compound, space group, system, method, remark, result
(11-20)-oriented HfTaB4 surface, P6/mmm, 4.7 Å thin film, DFT (r2SCAN), -, mean NN distance 2.000 Å; slab thickness between the outermost nuclei 3.280 Å; minimum interatomic distance 1.765 Å
(110)-oriented PtNi8 surface, I4/mmm, 10.6 Å thin film, DFT-PBEsol, -, surface energy 2.7 J/m^2
(100)-oriented ScNiSn surface, Pnma, 6.6 Å thin film, GAM, doubtful: it includes the strain energy of another functional's geometry, surface energy 1.6 J/m^2
Y6CuSe3S2, C2/m, -, DFT (r2SCAN), -, computed energy band gap 0.0 eV